Simulation summary

[rev-vdW-DF2] the reaction MoH2Cp2* → MoHCp2* + H* on Mo(110) precovered with 11.4 NH per nm², 1.75 nm² cell (remark: this method missed its lab check on clean surfaces' barriers; it binds differently on the clean surface): energy of the transition state less that on the clean surface, both relative to the gas = 5.22 eV
[rev-vdW-DF2] the reaction Ru(dmbd)(CO)3* + O* → Ru(dmbd)(CO)2* + CO2* on Ru(0001) precovered with 5.0 O per nm², 1.59 nm² cell, dmbd: 2,3-dimethylbutadiene (remark: this method missed its lab check on clean surfaces' barriers; only an estimate, as no saddle converged; the clean surface's cell may differ in width; the clean surface's value is doubtful): energy of the transition state less that on the clean surface, both relative to the gas = 1.37 eV
[optB88-vdW//rev-vdW-DF2] reaction Rh(acac)(cod)* → Rh(cod)* + acac* on Rh(111) precovered with 3.8 NH per nm², 1.57 nm² cell, acac: acetylacetonate, cod: 1,5-cyclooctadiene (remark: the same calculation in rev-vdW-DF2 missed its lab check on clean surfaces' barriers; DFT didn't follow the whole path; the clean surface's value is doubtful): energy of the transition state less that on the clean surface, both relative to the gas = 0.72 eV